Simulation summary

Q: What does PBEsol (partly with r2SCAN force constants) + T-matrix and Boltzmann transport give for the Mo_Al defect in 2H-aluminum nitride (orientation-averaged, defect charge -1, spin moment 4 μB, neglecting scattering by free electrons and holes) (remark: the same calculation in r2SCAN missed its lab check on dopants that give free carriers; the defect's scattering is probably a little low; leaves out scattering by the defect's spin or reorientation; rough, as an atom is too loosely held to be harmonic; rough, as its distortion may be an artifact of one k-point)?
A: The defect concentration for a 10% reduction in lattice thermal conductivity at room temperature is 2.2e+18 cm⁻³ and the defect concentration for a 50% reduction in lattice thermal conductivity at room temperature is 3.4e+19 cm⁻³.